Simulation summary

Within PET-OMat-S (machine-learned potential), NbNiSi (F-43m) is found to have a shear modulus (Hill average) of 58.14 GPa, a Young's modulus (Hill average) of 157.5 GPa, an elastic constant C11 of 256.8 GPa, an elastic constant C12 of 142.6 GPa, an elastic constant C44 of 58.82 GPa and a Poisson's ratio (Hill average) of 0.355.
orthorhombic Ge1 Hg1 Se2 (#31) ((001)-plane biaxial strain: +2.4%, cell clamped out of plane) was studied in HSE06 hybrid DFT (remark: doubtful), where its computed band gap equals 1.00 eV.
orthorhombic Hf3 N4 V1 (#44) was studied in rVV10, where its density of states within about 0.2 eV of the Fermi level equals 0.434 states/eV per atom.
tetragonal Ba1 Ca1 O6 Sn2 (#123) was studied in GGA-PBE, where its mean electron mass equals 0.17 m_e.
Within GGA-PBEsol, monoclinic Ba1 Ca1 O6 Zr2 (#6) is found to have a volume of 14.4 Å³/atom.
Within DFT-LDA, orthorhombic Nb1 Si4 Ta1 (#51) is found to have an energy of formation of -0.42 eV/atom.
orthorhombic O4 Ta1 V1 (#65) (using the TaNbO4 cell parameters) was studied in GGA-PBE, where its density of states within about 0.2 eV of the Fermi level equals 0.404 states/eV per atom, its spin polarisation near the Fermi level equals 78.90 % and its largest spin moment on one atom equals 1.866 μB.
Within HSE06@PBE, rhombohedral Ge1 Hf1 Mg2 O6 (#146) is found to have a computed band gap of 5.44 eV.